2H-MoS$_{2}$ (space group P6$_{3}$/mmc, no. 194), nearest-neighbor W$_{Mo}$–O$_{S}$ pair, 2H phase, at the experimental lattice parameters, q = 0; r2SCAN; net Bader charge of one sulfur atom located 2.4 Å from the centre of the defect: -0.63 e; mean Bader charge on 2 Mo atoms at 2.4 Å from the defect centre: 1.38 e; mean Bader charge on 2 S atoms at 2.6 Å from the defect centre: -0.65 e; mean Bader charge on 2 S atoms at 3.2 Å from the defect centre: -0.65 e; mean Bader charge on 2 Mo atoms at 3.3 Å from the defect centre: 1.25 e; mean Bader charge on 2 S atoms at 3.4 Å from the defect centre: -0.63 e